Computed values

[HSEsol] BiScSb2Se6, two-dimensional crystal (remark: doubtful): electron affinity = 4.48 eV
[r²SCAN] Na3Sr2CaSb2Bi in Amm2, (010) surface, 13.9 Å film: electron affinity = 2.01 eV
[AM05] Pb3MgS2Se2 in R-3m, #166, (10-10)-oriented surface, d_slab = 5.9 Å: electron affinity = 3.78 eV
[HSE] MnBaF4 in Cmc2_1, #36, (010)-oriented surface, d_slab = 15.1 Å (remark: not the ground state): electron affinity = 1.34 eV